| compound | space group | system | functional | remark | result |
|---|---|---|---|---|---|
| Mo1 Nb3 | Fm-3m | - | optB86b-vdW | - | density of states within about 0.4 eV of the Fermi energy 1.118 states/eV per atom |
| Nb1 Pd1 Ti1 Zn1 | P4mm | (110)-oriented surface, 4.0 Å thick film | DFT-PBEsol | - | surface energy σ 1.92 J/m^2 |
| Hf3 N4 Zr2 | C2/m | (110)-oriented surface, 9.0 Å thick film | DFT-HSE06 | - | calculated electronic band gap 0.00 eV |
| BiGaO3 | P21/c | (001) surface, 3.8 Å film | mBEEF | - | ionization energy 6.33 eV |
| In2 O5 Sr2 | C2/m | (100)-oriented surface, 9.6 Å thick film | DFT-HSE06 | - | calculated electronic band gap 2.57 eV |
| Al2 Au1 Ti3 | P4/mmm | (110)-oriented surface, 6.0 Å thick film | DFT-r2SCAN | - | E_vac − E_F 4.16 eV |
| Pd1 Rh2 | I4/mmm | (100)-oriented surface, 5.4 Å thick film | PET-MAD-S 1.6 (machine-learned potential) | - | surface energy σ 2.45 J/m^2 |
| Cd1 Se1 Te2 Zn2 | I-4m2 | (100)-oriented surface, 10.7 Å thick film | TASK | - | electron affinity 3.01 eV |
| Ba1 F5 Y1 | P4/mmm | neutral yttrium vacancy (VY), 28-atom simulation cell | DFT-r2SCAN | - | mean radial shift ⟨Δr⟩ of the defect's first neighbours (negative if inward) 0.256 Å; max. displacement of host atoms 0.259 Å |
| Pt2 S1 Se5 Ti1 | P3m1 | antimony-for-sulfur substitution (SbS), 1/4 substitution | DFT-r2SCAN | - | density of states within about 0.4 eV of the Fermi energy 0.290 states/eV per atom |
| ordered Cd0.8Zn0.2Se | R3m | (11-20)-oriented surface, 6.3 Å thick film | DFT-HSE06 | - | ionization energy 6.20 eV |
| Al8 Mo2 Ti1 | Cm | neutral aluminum vacancy (VAl) (site 8 of 8), 33 atoms per supercell, pure elements as reference | DFT-r2SCAN | - | defect formation energy 2.09 eV |
| Cd1 S4 Se1 Zn4 | I-4m2 | (100)-oriented surface, 3.9 Å thick film | HISS | - | calculated electronic band gap 3.87 eV |
| Cd4HgS4Se | P1 | As substituting for S (site 4 of 4), 1 in 12 | DFT-HSE06 | doubtful: a missing or small moment may come from starting with too little spin, or none | calculated electronic gap between occupied and empty levels 0.000 eV |
| MgTaPt2 | - | (110) film, about 12 Å thick, with In for the outermost Mg | DFT-HSE06 | - | E_vac − E_F 4.65 eV |
| Nb1 Pt1 S3 Se1 | Pm | neutral sulfur vacancy (VS) (site 1 of 3), 24 atoms per supercell, pure elements as reference | PET-OMAD-S (machine-learned potential) | doubtful: it includes the strain energy of another functional's geometry | defect formation energy 1.63 eV |
| Co2 Ir1 Ti3 | P4/mmm | (101)-oriented surface, 8.4 Å thick film | DFT-PBEsol | - | mean NN distance 2.473 Å; distance between the top and bottom atomic planes of the slab 7.366 Å; shortest interatomic contact 2.347 Å |
| Hf3Ti2S4Se6 | - | sheet | DFT-r2SCAN | - | ionization energy 5.87 eV |
| Rb4KI5 | I4/mmm | (100) surface, 10.2 Å film | DFT (LDA) | doubtful: it includes the strain energy of another functional's geometry | surface energy σ 0.22 J/m^2 |
| Cd1 Hg3 Se2 Te2 | R3m | (11-20)-oriented surface, 6.7 Å thick film | HSE12 | - | electron affinity 3.95 eV |
| Cl1 Sb1 Te1 | P3m1 | neutral tellurium interstitial (Te_{i}), 27-atom simulation cell | r²SCAN+D3(BJ) | - | max. displacement of host atoms 1.515 Å |
| Ge7 Ni12 Pt2 | P-6 | gallium-for-germanium substitution (GaGe) (site 1 of 3), 1/14 substitution | r²SCAN+SOC | - | density of states within about 0.4 eV of the Fermi energy 0.504 states/eV per atom |
| ZrTe | P-6m2 | Na substituting for Zr, 1 in 18 | rev-vdW-DF2 | doubtful: it includes the strain energy of another functional's geometry | substitutional energy 1.21 eV |
| ordered NbAs0.25P0.75 | Cm | neutral niobium vacancy (VNb) (site 1 of 8), 32-atom simulation cell | r²SCAN+D3(BJ)+SOC | - | density of states within about 0.4 eV of the Fermi energy 0.434 states/eV per atom |